HSE06 run on HfO2 (hafnium oxide) [No. 29], Hf-site La (LaHf), charge +2, spin 3/2, about C1 symmetry, nucleus: O with 3 Hf at 2.08 to 2.30 Å and 1 O at 2.26 Å, 2.79 Å from the atom with the most spin (remark: a lower, rearranged state exists; the ground state is unsure; the defect's images may have set the spin's place; the electron may be partly the host's own) finished: principal component of A(¹⁷O) with the smallest absolute value = 7.88 MHz, principal component of A(¹⁷O) with the second-largest magnitude = 8.54 MHz, ¹⁷O HFC principal value A_ii (greatest in magnitude) = -70.1 MHz, core-polarization contribution to the ¹⁷O isotropic hyperfine coupling constant = 22.4 MHz
B3LYP-D4/C-PCM run on In–N bond cleavage in In(OH)2(H2O)-NHIn(OH)2(H2O) (a cluster model of InN) by HF in aqueous solution, 3 added explicit waters, c(etchant) = 1 mol/L, via initial addition of the new group to the metal (remark: this method missed its lab check; the metal has fewer neighbors than in many solids, so may react far more easily than its film; the metal may hold too few waters; ωB97M-V's barriers on metals are below measured ones; forms with a further bridge, which can be much lower, were left out) finished: ΔG(lower → upper point) at T = 25 °C using the barrier-determining pair from ωB97M-V = 57.8 kJ mol⁻¹
RPBE on r²SCAN geometries run on ZrSi2 [Cmcm], Hf on Si's site, the lowest of the inequivalent sites (remark: not checked against measurements) finished: heat of solution of hafnium (references: bulk Hf and bulk Si) = 1.26 eV
PBEsol ΔSCF on r²SCAN geometries run on orthorhombic Hf0.5Zr0.5O2 between W(001) electrodes with 6.0 more O per nm², Hf atom (bonded to 6 O at 2.02 to 2.71 Å and 1 N at 2.14 Å; bonded to the added N; 3.0 Å into the orthorhombic Hf0.5Zr0.5O2 from the electrode's outer plane that the polarization points away from) at N on O's site (1.3 Å outside the electrode's outer plane that the polarization points away from) in a stack (remark: atoms' shifts narrowly missed their lab check; one small model of the interface; the stack has a lower, rebuilt form; the oxide's binding energies are probably too high) finished: Fermi-referenced Hf 4f binding energy of the solid minus the vacuum-referenced value for HfF4 gas = -8.90 eV
r²SCAN molecular dynamics run on H-passivated Si(111) (one H per top Si) after 5.2 per nm² of H-to-Cl exchange, one impact of a neutral 25 eV Ar atom, 0° incidence (along the normal), aimed 0.1 Å from the top Si atom, passing an H 1.5 Å above the top at 0.10 Å and an Si at the top at 0.10 Å, slab temperature 0 K, depths from the uppermost host atom, positive into the slab (remark: one trajectory, not a mean) finished: projectile depth in the 1.2 fs snapshot = -4.44 Å, projectile depth in the 7.1 fs snapshot = -3.79 Å, projectile depth in the 13 fs snapshot = -3.15 Å, projectile depth in the 19 fs snapshot = -2.53 Å, projectile depth in the 22.2 fs snapshot = -2.23 Å, projectile depth in the 26.2 fs snapshot = -1.91 Å
rev-vdW-DF2 run on bare GaN(10-10) surface, band of the Mo-O stretch of O bonded to Ga and Mo (one mode per cell) at the reacting site after the step MoO2Cl2 → MoO2Cl* + Cl*, A_cell = 1.0 nm² (remark: not checked against measurements; the product may have lower forms) finished: infrared band strength per cell for out-of-plane polarisation = 1.5 km/mol
optB88-vdW//rev-vdW-DF2 run on reaction CO* → C* + O* on Ni-terminated δ-Ni2Si(100) (axes b < a < c) precovered with 5.7 CO per nm², lateral cell area: 1.05 nm² (remark: not checked against measurements) finished: Δ_rE for separately adsorbed species = 1.50 eV
rev-vdW-DF2//r²SCAN+rVV10 run on CO on GaAs(100)-(2×2) capped by As-S mixed dimers, not dissociated, surface concentration 0.78E14 cm-2 (remark: not checked against measurements; a bond of the surface opens) finished: electronic adsorption energy ΔE_ads, exothermic negative = -0.23 eV
r²SCAN+rVV10//rev-vdW-DF2 run on bond scission in Ta(CH3O)(NH2)* to give Ta(CH3O)* and NH2* on the N-terminated ε-TaN(10-11) slab (remark: this method puts whole depositions too far uphill) finished: Δ_rE for separately adsorbed species = -0.11 eV
r²SCAN+rVV10 run on low-cristobalite SiO2(101) (single-silanol coverage: 4.9 nm⁻²), band of the skeletal bend at Ru bonded to six C and O (mixed with the skeletal bend at C bonded to O and Ru; skeletal bend at CH bonded to two C and Ru; one mode per cell) at the reacting site after the step Ru(chd)(CO)3 → Ru(chd)(CO)2* + CO (chd = 1,3-cyclohexadiene), A_cell = 1.6 nm² (remark: not checked against measurements; the product may have lower forms) finished: infrared band strength per cell for out-of-plane polarisation = 9.2 km/mol
r²SCAN+rVV10 run on one O atom on free-standing graphene with a Stone-Wales defect, translocation transition state (remark: bonds of the sheet break open) finished: total spin moment M_s = 0.00 μB
r²SCAN-D4/SMD//B3LYP-D4 run on aqueous oxidation of the Si-As bond of SiH2(OH)-AsH2 (a cluster model of arsenic-doped silicon) by H2O2 with HCl, multi-step oxidation pathway, 3 extra explicit waters, 1 mol L⁻¹ pre-associated etchant (remark: this method missed its lab check; the change with temperature is unreliable) finished: log10 k (Eyring, per bond, k in s⁻¹, 80 °C, 1 M preassociated etchant) = 3.7
optB88-vdW//rev-vdW-DF2 run on CH3CH(CH3)NH adspecies on the Al termination of NiAl(100) (remark: the same calculation in rev-vdW-DF2 missed its lab check) finished: formation energy referenced to gas-phase CH4, NH3 and H2 = 0.01 eV
r2SCAN run on single interstitial Sn atom in a-SiOCN:H with 11% H, in charge state 0, mean value across supercells (remark: the glass is a bond-switching model) finished: Bader charge of tin (Sn) at the saddle point of the diffusion hop = 1.04 e, total magnetisation at the diffusion saddle point = 0.0 μB, nearest-neighbour distance of Sn at the migration saddle point = 1.82 Å, strain energy of the amorphous host at the migration saddle point = 4.98 eV
transition-state theory with Eckart tunneling on r²SCAN-D4//ωB97X-D3(BJ) run on the gas-phase protolysis BCl3 + (CH3)3CNH2 → BCl2NHC(CH3)3 + HCl (remark: the same calculation in ωB97M-V missed its lab check on rates) finished: log₁₀ of the second-order rate constant (cm³ molecule⁻¹ s⁻¹) in the infinite-pressure limit at 100 °C = -14.2, log₁₀ of the second-order rate constant (cm³ molecule⁻¹ s⁻¹) in the infinite-pressure limit at 200 °C = -14.3, log₁₀ of the second-order rate constant (cm³ molecule⁻¹ s⁻¹) in the infinite-pressure limit at 300 °C = -14.4, log₁₀ of the second-order rate constant (cm³ molecule⁻¹ s⁻¹) in the infinite-pressure limit at 400 °C = -14.4
transition-state theory on ωB97M-V//r²SCAN+rVV10 with a CCSD(T) cluster correction run on β-Si3N4(0001) with 6.0 F and 6.0 NH per nm², ligand transfer F* + AlCl2(CH3) → Cl* + AlFCl(CH3), which hands Cl to a top Si atom (originally bonded to 3 N and 1 F), 1.50 nm² cell (remark: r2SCAN+rVV10 missed its lab check on barriers; a higher saddle may lie on the way; a lower path may exist) finished: log10 of the rate per vacant site in s⁻¹ for barrier crossing from the gas phase, 1 Torr and 150 °C = -9.1, log10 of the rate per vacant site in s⁻¹ for barrier crossing from the gas phase, 1 Torr and 250 °C = -7.3, log10 of the rate per vacant site in s⁻¹ for barrier crossing from the gas phase, 1 Torr and 350 °C = -6.1, log10 of the unimolecular rate constant in s⁻¹ at 150 °C, adsorbed state to transition state = -6.9, log10 of the unimolecular rate constant in s⁻¹ at 250 °C, adsorbed state to transition state = -3.2, log10 of the unimolecular rate constant in s⁻¹ at 350 °C, adsorbed state to transition state = -0.7
optB88-vdW//rev-vdW-DF2 run on reaction SiH2I2* → SiHI2* + H* on Si-terminated PtSi(011) (axes b < a < c) precovered with 3.8 CH2CHCH2 per nm², lateral cell area: 1.58 nm² (remark: the same calculation in rev-vdW-DF2 missed its lab check on clean surfaces' barriers; the barrier may be too high, as the path starts above the reactants' lowest state; the layer rearranges into a higher form than its reference, and a lower one may exist; it binds differently on the clean surface) finished: change in apparent activation energy relative to the clean surface, both measured from the gas phase = 0.50 eV
HSE06 run on wurtzite BeO [P63mc], interstitial Au (remark: a lower state may be missing; the carriers may be the host's own; a charge may not be stable; a further charge may be stable; this method missed its lab check) finished: most positive stable charge = 4 e
binary-encounter-Bethe (BEB) theory on G0W0 levels//ωB97X-D3(BJ) run on gaseous InH2(NHMe), name: dihydrido(methylamido)indium (remark: not checked against measurements) finished: total ionization cross section at an incident electron energy of 10 eV = 0.229 Å², total ionization cross section at an incident electron energy of 12 eV = 0.817 Å², total ionization cross section at an incident electron energy of 15 eV = 2.08 Å², total ionization cross section at an incident electron energy of 20 eV = 4.50 Å², total ionization cross section at an incident electron energy of 30 eV = 7.81 Å², total ionization cross section at an incident electron energy of 50 eV = 10.6 Å²
HSE06 run on H at an interstitial site of a-InGaSnZnO (In:Ga:Sn:Zn = 2:1:1:2), 145-atom cell, configuration 3 (remark: a learned potential made the glass; not checked against measurements; the RPA puts such levels lower in energy) finished: depth of the (+1/-1) level below the conduction band edge with each charge state at its most stable site and only the hydride counted at -1 = -0.75 eV, energy separation E_C − E_T for the +1/-1 transition between the lowest-energy sites of the two charge states = -0.34 eV
binary-encounter-Bethe (BEB) theory on G0W0 levels//ωB97X-D3(BJ) run on gaseous Ga(iPr)3, name: triisopropylgallium (remark: not checked against measurements) finished: energy of the electron-impact ionisation cross-section maximum = 72 eV
r²SCAN ΔSCF run on amorphous 1:2:1 indium-gallium-zinc oxide, Ga atom (neighbours O at 1.82, 1.87, 1.99, 2.01 and 2.03 Å; nearest metal In at 3.12 Å; 2.8 Å from the defect) at interstitial H (charge +1; as a hydroxyl; nearest metals Zn at 2.3 Å, In at 2.4 Å, Ga at 2.6 Å, In at 2.6 Å and Ga at 2.8 Å) (remark: not checked against measurements; a learned potential made the glass; without the cell's charged background, about 0.2 eV higher per unit of positive charge) finished: Ga 2p core-level binding energy shift relative to the Ga average in the defect-free film = 0.10 eV
harmonic transition-state theory on rev-vdW-DF2 run on splitting of surface-bound (CH3)3CNH2 into surface-bound CH3C(CH2)(CH3)NH2 and one hydrogen adatom on iridium (111) precovered with methylcyclopentadienyl at an areal density of 1.9 nm⁻², lateral cell area: 1.61 nm² (remark: this method missed its lab check on clean surfaces' barriers; may be too fast, as any rise to the separated fragments isn't counted) finished: lg(k_fwd/s⁻¹) at 200 °C = 4.1, lg(k_fwd/s⁻¹) at 300 °C = 5.5, lg(k_fwd/s⁻¹) at 400 °C = 6.6
HSE06 on r²SCAN geometries run on amorphous 4:1:1 indium-gallium-zinc oxide, In atom (bonded to 5 O; to 4 O without the defect; 3.72 Å from the defect) at an O vacancy (charge +2; the missing O was bonded to 2 In and 1 Ga; nearest metals In at 2.0 Å, Ga at 2.1 Å, In at 2.7 Å, Zn at 3.1 Å and Ga at 3.1 Å) (remark: such values missed their lab check, which had only other elements; a learned potential made the glass) finished: indium-115 quadrupolar coupling C_Q = -253 MHz
PBEsol run on bare Ge(100), with buckled dimers (p(2×2)), band of the Mo-Cl stretch of Cl bonded to Mo (one mode per cell) at the reacting site before the step MoO2Cl* → MoO2* + Cl* (earlier: MoO2Cl2 dissociates at its bond to Cl), 1.3 nm² cell finished: harmonic vibrational frequency = 405 1/cm
r2SCAN run on amorphous ternary oxide containing indium and gallium in a mole ratio of 1 to 2, 14 O atoms (those within 4 Å of the defect) at an O vacancy (charge 0; the missing O was bonded to 2 In and 1 Ga; nearest metals In at 1.6 Å, Ga at 1.8 Å, In at 2.7 Å, Ga at 3.0 Å and Ga at 3.3 Å) (remark: not checked against measurements; a learned potential made the glass) finished: mean initial-state O 1s core-level shift (CLS) in binding energy vs. the same atoms without the defect = -0.07 eV
HSE06 run on Al vacancy in the interfacial region of pseudomorphic Al0.25Ga0.75N on GaN(0001), d = 4.2 Å from interface 1 into Al0.25Ga0.75N, the Ga face (0001) of GaN against Al0.25Ga0.75N, 4-fold N coordination (remark: one site in one model; a broken-symmetry spin state) finished: spin-only total magnetic moment of the supercell, charge state +1 = 0.00 μB, d(N–N), shortest across the vacancy in the +1 charge state = 3.55 Å, largest atomic Hirshfeld spin population, on N, charge state +1 = -0.76 μB
HSE06 ΔSCF on r²SCAN+rVV10 geometries run on hydroxylated m-ZrO2(-111) slab with 4.5 bridge-bonded OH per nm² of surface, Al atom (bonded to 3 Cl, and to 2 O of the surface) of intact adsorbed AlCl3, surface concentration Γ = 0.75 nm⁻² (remark: its lab check passed, but had no case like this; its calibration, in a metal, may not carry over; a bond of the surface opens) finished: Al 2p3/2 core-level binding energy (CLBE, from the surface's pre-adsorption vacuum level, aligned to one measured peak) = 79.27 eV
rev-vdW-DF2 run on reaction Al(N(CH3)2)(acac)* → Al(N(CH3)2)* + acac* on Al/Cu-terminated η2-CuAl(001) (axes b < c < a), acac: acetylacetonate (remark: this method puts whole depositions too far uphill) finished: Δ_rE for separately adsorbed species = 0.80 eV
ωB97X-D3(BJ) run on transition state for the gas-phase protolysis reaction Ga(CH3)I2 + HI → GaI3 + CH4, on the singlet potential energy surface finished: distance between the Ga and C atoms of the bond being broken = 2.07 Å, Mayer bond order (MBO) of the Ga–C bond being broken = 0.79, distance between the H and I atoms of the bond being broken = 1.82 Å, Mayer bond order (MBO) of the H–I bond being broken = 0.58, interatomic distance R(Ga-I) of the incipient bond = 2.75 Å, forming-bond Ga-I Mayer BO = 0.50
harmonic transition-state theory on optB88-vdW//rev-vdW-DF2 run on N(CH3)2 ligand loss, Mo((CH3)3CN)2(N(CH3)2)2(ads) → Mo((CH3)3CN)2(N(CH3)2)(ads) + N(CH3)2(ads), on Mo(321) with 7.8 H atoms/nm² preadsorbed, lateral cell area: 1.67 nm² (remark: the same calculation in rev-vdW-DF2 missed its lab check on clean surfaces' barriers; the barrier may be far too high, as the path may not begin at the reactant's lowest pose; the saddle has no imaginary mode on a rigid slab; may be too fast, as any rise to the separated fragments isn't counted) finished: lg(k_fwd/s⁻¹) at 200 °C = 6.7, lg(k_fwd/s⁻¹) at 300 °C = 7.5, lg(k_fwd/s⁻¹) at 400 °C = 8.1, log10 γ (reaction probability per gas-phase collision with the surface, no blocking by the layer, 300 °C) = 0.0
rev-vdW-DF2//r²SCAN+rVV10 run on hydroxylated α-Al2O3(1-102), with 4.1 terminal OH and 4.1 bridging OH per nm², after adsorbing 3.3 HF per nm², reaction HF(g) → HF(surface, split or whole), 1.22 nm² cell (remark: not checked against measurements; the starting surface has a lower form) finished: average ΔE of reaction over the coverage range from zero to the present coverage = -2.21 eV, average ΔE of reaction over the coverage range from 1.6 per nm² to the present coverage = -2.09 eV